First-principles data

1. a Ge dangling bond (backed by two Ge and one Si) with added NH2 near the interface of SiO2 on relaxed Si0.25Ge0.75(001), 0.5 Å into the Si0.25Ge0.75 from interface 2: DFT-HSE06 (remark: one site in one model; shallow levels aren't counted; a lower structure may be missing) lowest-energy charge state over the entire Si0.25Ge0.75 bandgap 0.00 e